First-principles data

Q: What does LAK on r²SCAN geometries give for an O atom (neighbours Zn at 1.92 Å (which has 5 O), In at 2.02 Å (5 O), In at 2.06 Å (4 O); 2.77 Å from the defect) at an O vacancy holding two H (charge 0; as two H on metals; the missing O was bonded to 1 In, 1 Ga and 1 Zn; nearest metals Zn at 2.6 Å, In at 2.6 Å, Ga at 2.7 Å, Zn at 2.9 Å and Zn at 3.2 Å) in amorphous InGaZnO4 of low density (5.53 g/cm³) (remark: such values missed their lab check; a learned potential made the glass)?
A: The ¹⁷O quadrupole coupling constant (C_Q) is 4.81 MHz and the η (EFG) is 0.13.